Simulation summary

r2SCAN+U gives MnGe2F6(001) (space group #15) (F termination above GeF2, from the bulk band edges) an ionisation energy of 6.54 eV.
DFT-HSE06 predicts that gamma-Mg2SiO4(100) (a half-occupied layer of Mg2O4 termination above Si, Mg2O4 and Si, from the bulk band edges) has an ionisation energy of 10.46 eV.
r2SCAN+rVV10 predicts that MgCd4S5(210) (space group #82) (MgCd4S5 termination above MgCd4S5, from the bulk band edges) has an ionisation energy of 6.37 eV.
DFT-HSE06 gives Ag2PdF4(101) (space group #139) (AgF2 termination above Pd, from the bulk band edges) an ionisation energy of 7.45 eV.
DFT-HSE06 gives NaBa4Sb3O12(310) (space group #229) (2 O (out of 3 O) termination above Ba2Sb2O2, from the bulk band edges) an ionisation energy of 6.01 eV.
DFT-HSE06 predicts that Sb4(P2Se6)3(10-4) (space group #14) (Se termination above Se and Se, from the bulk band edges) has an ionisation energy of 6.16 eV.
DFT-r2SCAN gives InGa2AlO6(100) (space group #15) (Ga termination above O, from the bulk band edges) an ionisation energy of 7.78 eV.
DFT-HSE06 gives Cu2InGaO4(10-10) (space group #164) (CuO2 termination above InGa, from the bulk band edges) an ionisation energy of 5.79 eV.
r2SCAN+rVV10 predicts that C10H14N2O8P2Zn2(10-1) (space group #14) (H termination above O (out of HO2), 2 H, a half-occupied layer of H and HO2, from the bulk band edges) has an ionisation energy of 6.44 eV.
DFT-r2SCAN gives La4As2O3S6(010) (space group #45) (a half-occupied layer of O termination above LaS, from the bulk band edges) an ionisation energy of 5.36 eV.
r2SCAN+rVV10 gives NaCdSb(100) (space group #62) (Na termination above Cd, from the bulk band edges) an ionisation energy of 3.12 eV.
DFT-r2SCAN predicts that Cs2PtH6(331) (space group #225) (2 H termination above Cs, from the bulk band edges) has an ionisation energy of 5.55 eV.
DFT-HSE06 gives the (111) surface of Ba3SrS4 (space group P4/mmm) (ending in BaS over SrS, from the bulk band edges) an ionisation energy of 4.98 eV.
DFT-r2SCAN gives Cu2CdSiS4(010) (space group #31) (2 S termination above 2 Cu, from the bulk band edges) an ionisation energy of 5.21 eV.
DFT-r2SCAN gives Mg2SnSiP4(001) (space group #82) (a half-occupied layer of MgSn termination above 2 P, from the bulk band edges) an ionisation energy of 5.77 eV.
DFT-HSE06 gives Sr3Cu2Fe2O5S2(101) (space group #139) (S termination above Cu, from the bulk band edges) an ionisation energy of 4.09 eV.
DFT-HSE06 predicts that InGaAlSb3(001) (space group #44) (Sb termination above Ga, Sb and Al, from the bulk band edges) has an ionisation energy of 5.42 eV.
DFT-r2SCAN predicts that BaLu2O4(100) (space group #62) (a half-occupied layer of Ba termination above O, from the bulk band edges) has an ionisation energy of 2.98 eV.
DFT-HSE06 gives the (010) surface of C20H31N8O11V3Zn2 (space group P1) (ending in C over O, 3 H (out of 4 H) and N, from the bulk band edges) an ionisation energy of 7.11 eV.
DFT-HSE06 predicts that TiSnO4(110) (space group #65) (O termination above Sn, from the bulk band edges) has an ionisation energy of 9.27 eV.
DFT-HSE06 predicts that AgCuIn2S4(110) (space group #82) (S termination above AgIn, from the bulk band edges) has an ionisation energy of 6.04 eV.
r2SCAN+rVV10 gives Ba8Sb4H2O(101) (space group #139) (BaO termination above Ba, from the bulk band edges) an ionisation energy of 2.38 eV.
DFT-HSE06 gives the (010) surface of GaO (space group Imm2) (ending in Ga over 2 O, from the bulk band edges) an ionisation energy of 6.65 eV.
DFT-HSE06 predicts that the (010) surface of Cs2U2O7 (space group C2/m) (ending in Cs2U2O7 over Cs2U2O7, from the bulk band edges) has an ionisation energy of 5.45 eV.
DFT-HSE06 predicts that Hf7ZrO16(001) (space group #1) (2 O termination above 2 O and HfZr, from the bulk band edges) has an ionisation energy of 8.75 eV.
r2SCAN+rVV10 gives Cd5TeSe4(10-10) (space group #156) (Cd5Te2Se3 termination above Cd5Se5, from the bulk band edges) an ionisation energy of 5.43 eV.
r2SCAN+rVV10 predicts that the (103) surface of SrSn2Se3 (space group Immm) (ending in SrSn2Se3 over SrSn2Se3, from the bulk band edges) has an ionisation energy of 3.78 eV.
DFT-HSE06 predicts that the (010) surface of RbMnO2 (space group P-1) (ending in Rb over Rb and 3 O, from the bulk band edges) has an ionisation energy of 3.67 eV.
DFT-r2SCAN predicts that Ba5V3O12F apatite(10-11) (a half-occupied layer of O termination above Ba, a half-occupied layer of O and O, from the bulk band edges) has an ionisation energy of 5.95 eV.
Experimentally, GaN (P63mc) has an ionisation energy of 7.5 eV (p-type; sum of electron affinity and band gap). DFT-r2SCAN predicts that rocksalt GaN(311) (a half-occupied layer of N termination above Ga, from the bulk band edges) has an ionisation energy of 6.06 eV.
DFT-r2SCAN predicts that Zn8TeSe7(110) (space group #216) (Zn4TeSe3 termination above Zn4Se4, from the bulk band edges) has an ionisation energy of 5.78 eV.
r2SCAN+rVV10 gives NiAs-type MgTe(10-12) (space group #194) (Te termination above 2 Mg, from the bulk band edges) an ionisation energy of 5.14 eV.